| crystal | symmetry | case | method | remark | result |
|---|---|---|---|---|---|
| reaction Mo(CH2CHCH2)Cp(CO)2* + O* → Mo(CH2CHCH2)Cp(CO)* + CO2* on Mo(321) | - | - | optB88-vdW//rev-vdW-DF2 | the same calculation in rev-vdW-DF2 missed its lab check; an adsorbate's ring lies on the surface, and has nearly left its metal; the barrier may be too low, as DFT didn't follow the whole path | Ea relative to separately adsorbed reactants 2.31 eV |
| NbAl3 | I4/mmm | D022 structure, in shear on (110) along [1-11], other stresses relaxed | r²SCAN | - | relative volume change at 21% shear strain 2.5 %; relative volume change at 23.3% shear strain 3.0 %; relative volume change at 24.5% shear strain 3.3 %; relative volume change at 26.2% shear strain 3.6 %; relative volume change at 28% shear strain 3.8 % |
| polar orthorhombic Hf0.5Zr0.5O2 (space group 29) with cation-site Ga at 12.5% and compensating O vacancies on 3.12% of the O sublattice | - | (111) epitaxial film, biaxial strain of 0%, alloy modelled by one Hf14Zr14Ga4O62 SQS, spatially uniform switching by oxygen transit through the metal planes, via Pbcm | r²SCAN+rVV10 | includes an atom's hop to another site | anion switching displacement relative to the cations (mean) 0.813 Å; average effective charge carried by an anion during switching -2.01 e |
| protonolysis reaction WOCl3I(g) + HI(g) → WOCl2I2(g) + HCl(g) | - | - | PW6B95-D3(BJ)//ωB97X-D3(BJ) | the same calculation in ωB97M-V missed its lab check on transition metals' reaction enthalpies | ΔH_rxn at 298 K 3.2 kJ/mol |
| zirconium monocarbide (ZrC) | Fm-3m | vacancy-mediated migration of zinc, substituting for C, as a complex with a vacant C site | RPBE on r²SCAN geometries | not checked against measurements; activation energies built on it missed their lab check | Em (3D) 3.01 eV; peak energy of the highest impurity–vacancy exchange step, measured from the most strongly bound impurity–vacancy pair 1.69 eV |
| ordered Hf0.5Zr0.5O2 | Pc | (W(Hf)–v(Zr)) defect complex, polar orthorhombic phase, Hf and Zr in alternate (001) planes, charge -3, spin 1/2, about C1 symmetry, nucleus: Zr with 7 O at 2.04 to 2.25 Å, 3.47 Å from the atom with the most spin | DD-PBE0 on HSE06 geometries | hardly checked against measurements for such a metal; the isotropic part lacks core polarization | ⁹¹Zr anisotropic hyperfine coupling constant b (A∥ = a + 2b) -0.69 MHz |
| ethylenediamine-assisted hydrolysis of the Si–C bond in the low-k organosilicate cluster model Si(OSiH3)2(OH)–CH3 in aqueous solution | - | 3 additional explicit water molecules, 1 M etchant, associative mechanism | r²SCAN-D4/SMD//B3LYP-D4 | this method missed its lab check; the change with temperature is unreliable | log10(k_Eyring/s⁻¹) per bond at 80 °C with 1 mol/L etchant -10.0 |
| Pca2₁ Hf0.5Zr0.5O2 with Sc on 6.25% and P on 6.25% of the cation sites | - | relaxed lattice parameters and positions (zero stress), one Hf14Zr14Sc2P2O64 SQS, no configurational averaging | r²SCAN+rVV10 | not checked against measurements | lattice parameter a 5.251 Å; cell parameter b 5.007 Å; unit-cell dimension along the c axis 5.073 Å |
| a-In2O3 | - | In atom (bonded to 5 O; 2.73 Å from the defect) at interstitial H (charge -1; as a hydroxyl; nearest metals In at 2.5 Å, In at 2.6 Å, In at 2.6 Å, In at 2.7 Å and In at 3.0 Å) | r²SCAN | such values missed their lab check, which had only other elements; a learned potential made the glass; it may ionize in a larger cell; metals trap two of the electrons, and in HSE06 such forms are almost never as stable as charge +1; includes a lasting rearrangement of the glass | indium-115 quadrupolar coupling C_Q -208 MHz; EFG asymmetry parameter η 0.77 |
| reaction Ni(tmeda)Cl2* → Ni(CH3N(CH2)CH2CH2N(CH3)CH3)Cl2* + H* on Al/Ni-terminated NiAl(110) precovered with 7.3 CH3 per nm² | - | 1.64 nm² cell, tmeda: tetramethylethylenediamine | harmonic transition-state theory on r²SCAN+rVV10//rev-vdW-DF2 | the same calculation in rev-vdW-DF2 missed its lab check on clean surfaces' barriers; any barrier to entering the layer is left out; may be too fast, as any rise to the separated fragments isn't counted; may be bound too weakly, as this method favours another spin; further bonds break past the saddle | log10 of the reactive uptake coefficient at 300 °C, excluding site blocking by the layer -7.2 |
| lateral S transport along the coincidence interface of the (111) face of Cu with the Si-terminated (111) face of 3C-SiC | - | periodic interface cell with 13:9 surface cells, 13.9° between the lattices, SiC strain -1.4% × -1.4% | PBEsol | the same calculation in r2SCAN missed its lab check; an idealized interface | migration barrier of the S_Cu–V_Cu complex in the [-101] direction 1.44 eV; migration barrier of the S_Cu–V_Cu complex in the [1-21] direction 1.44 eV |
| ionization of [Ru(SO4)(H2O)5] in water to its conjugate base [Ru(SO4)(OH)(H2O)4]⁻ and H⁺ | - | ligand, in any protonation state: sulfate | r²SCAN-D4/SMD//B3LYP-D4 with 12 explicit outer waters | the same calculation in ωB97M-V/SMD missed its lab check; the method's mean absolute error on like measurements is 2.6 log units | pK_a at 25 °C 6.3 |